When a (100)-oriented surface of AuAg<sub>2</sub>In in I4/mmm (film 8.2 angstroms in thickness) is calculated with HSE06 (remark: doubtful: it includes the strain energy of another functional's geometry), the surface energy is 0.90 J m-2.
We ran rev-vdW-DF2 on a (110)-oriented surface of Mg<sub>2</sub>ZnN<sub>2</sub> in I4/mmm (film 13.3 angstroms in thickness) (remark: doubtful: it includes the strain energy of another functional's geometry) and found that its surface energy is 0.79 J m-2.
We ran PBEsol on the (100) surface of MoRuAl4 in Cmmm (6.8 Å film) and found that its surface energy is 1.76 J m-2.
When the (100) surface of Mo3IrPt2 in P2/m (9.7 Å film) is calculated with r²SCAN+D3(BJ), the surface energy is 3.10 J m-2.